Computed values

Within r²SCAN+rVV10, orthorhombic ScInOBr2 in Pmmn is found to have a D_calc of 4.46 g/cm^3 and an atomisation energy per atom of 4.62 eV/atom.
tetragonal LiMg2AlTe4 in I-4 (carriers: holes) was studied in a model fitted to full electron-phonon transport (PBEsol, on bands fitted to HSE06's, with spin-orbit coupling), where its maximum p-type power factor (direction-averaged, from a model fitted to full matrix elements) equals 7.2 μW/(cm K²).
RbZn2AsTe in I4mm was studied in DD-r²SCANH with spin-orbit coupling, where its calculated E_g equals 1.7 eV.
Within PBEsol, cubic Ti3InB in Pm-3m is found to have a ΔE_f of -0.4 eV/atom.
tetragonal Nd4Cu3Sb4As4 in P-42m was studied in a learned potential, quasi-harmonic to first order, on a structure that the potential relaxed and DFT didn't, where its orientationally averaged coefficient of linear thermal expansion α at 300 K from a machine-learned interatomic potential equals 13.2 ppm/K, its linear thermal expansivity α averaged over 300–1000 K with a machine-learned force field equals 13.5 ppm/K, its mean Grüneisen constant at 300 K using a machine-learned force field equals 1.77, its thermal pressure coefficient at 300 K from a machine-learning potential equals 3.17 MPa/K, its a-axis CTE at 300 K (MLIP) equals 11.1 ppm/K and its α_b (300 K, MLIP) equals 11.1 ppm/K.
Within r²SCAN+rVV10, TlPb2Se2F in P3m1 is found to have a net magnetization of 0.0 μB per atom.
Within r²SCAN+rVV10, orthorhombic ErCoSi2 in Cmcm is found to have a ΔE_f of -0.8 eV/atom.
tetragonal Ac2O2Te in I4/mmm (temperature: 300, bands: hse06, carriers: holes, doping: 19) was studied in strained cells' levels (r²SCAN, without spin-orbit coupling), where its hole deformation potential equals 4.9 eV.